r2SCAN molecular dynamics run on α-quartz SiO2(0001) with 9.7 geminal silanols per nm² after substituting Cl for 9.7 OH per nm², one impact of a neutral 50 eV Ar atom, perpendicular incidence, path 1.93 Å from Cl lying 0.7 Å above the top and 0.54 Å from O lying 1.4 Å below the top, slab temperature 0 K (remark: one trajectory, not a mean) finished: minimum projectile–Cl separation during the impact = 2.08 Å, minimum projectile–O separation during the impact = 1.42 Å, minimum projectile–Si separation during the impact = 1.78 Å, energy of the most energetic Si recoil in the target = 2.41 eV, energy of the most energetic O recoil in the target = 23.19 eV, energy of the most energetic Cl recoil in the target = 0.98 eV